formula  system  theory  remark  forward reaction barrier from the adsorbed state [eV]
alpha-cristobalite SiO<sub>2</sub> (101) surface, single silanol coverage 4.9 /nm²  reaction O-SiMe2(NMe2)* + O3 → O-SiMe2(NMeCH2-OOOH)* (oxidant's insertion; following O-H* + SiMe2(NMe2)2 → O-SiMe2(NMe2)* + HNMe2; the grafted Si is bonded to one O of the surface), 1.63 nm² surface cell  r²SCAN+rVV10  not checked against measurements; a lower path may exist; one determinant describes ozone poorly; the surface has already gained unpaired spins  0.13